With DFT-HSE06, we obtain for a neutral nitrogen interstitial (N_i) in Ga5In3N8 (space group Pm) (pure-element reservoirs, 32-atom supercell) a formation energy of 3.90 eV. Calculations on neutral tantalum on the iron site (Ta_Fe) in CoFe3Ta2 (space group R-3m) (pure-element reservoirs, 24-atom supercell) with SevenNet-l3i5 (machine-learned potential) yield a formation energy of 0.62 eV. With DFT (LDA), we obtain for a neutral sulfur vacancy defect (v_S) (site 2 of 5) in Zn5MgS5Se (space group Pm) (pure-element reservoirs, 24-atom supercell) a formation energy of 4.17 eV. Calculations on a neutral antimony vacancy defect (v_Sb) (site 1 of 3) in Ir3MgSr2Sb4 (space group P-4m2) (pure-element reservoirs, 30-atom supercell) with rev-vdW-DF2 (remark: doubtful: it includes the strain energy of another functional's geometry) yield a formation energy of 1.89 eV. With optB88-vdW, we obtain for a neutral sulfur interstitial (S_i) in TiHfS4 (space group P21/m) (pure-element reservoirs, 36-atom supercell) (remark: doubtful: it includes the strain energy of another functional's geometry) a formation energy of 0.88 eV. Calculations on a neutral iron vacancy defect (v_Fe) in FeBe12 (space group I4/mmm) (beryllium-rich, 52 atoms/cell) with DFT-r2SCAN yield a formation energy of 2.52 eV. With PET-OMat-S (machine-learned potential), we obtain for a neutral zinc interstitial (Zn_i) in Ga3InZn4La2 (space group P-4m2) (pure-element reservoirs, 30-atom supercell) a formation energy of 1.79 eV. With DFT-PBEsol, we obtain for a neutral indium vacancy defect (v_In) (site 1 of 8) in In8N3Sb5 (space group Cm) (pure-element reservoirs, 48-atom supercell) a formation energy of 0.72 eV. Calculations on a neutral aluminum vacancy defect (v_Al) (site 1 of 3) in Al8AgY2 (space group P4/mmm) (pure-element reservoirs, 33-atom supercell) with mBEEF (remark: doubtful: it includes the strain energy of another functional's geometry) yield a formation energy of 0.99 eV. Calculations on a neutral aluminum vacancy defect (v_Al) (site 2 of 6) in Al6CuRu3 (space group Amm2) (pure-element reservoirs, 30-atom supercell) with DFT-PBEsol yield a formation energy of 1.66 eV. Calculations on a neutral Ca interstitial in CaIn2TiO6 (space group R3) (40-atom cell, from the pure elements) with WC (remark: doubtful: it includes the strain energy of another functional's geometry) yield a formation energy of 0.67 eV. With DFT-r2SCAN, we obtain for neutral zinc on the tellurium site (Zn_Te) in Zn3Hg2Se4Te (space group R3m) (pure-element reservoirs, 40-atom supercell) a formation energy of 3.47 eV.